U2Pd2In in P4/mbm, (1 0 0) surface plane, 3.7 Å film by SOGGA => total magnetic moment per atom 0.99 μ_B/atom
RuNiCu2 in R3m, (11-20) surface plane, 6.4 Å film by HSE03 (remark: doubtful: the cells may be in different spin or electronic states, so their differences needn't come from the stated change) => total magnetic moment per atom 0.52 μ_B/atom
URu2Si2 in I4/mmm, (1 0 0) surface plane, 8.2 Å film by r²SCAN (remark: not the ground state) => total magnetic moment per atom 0.55 μ_B/atom
Rb2RhF6 in P-3m1 by HSE => total magnetic moment per atom 0.11 μ_B/atom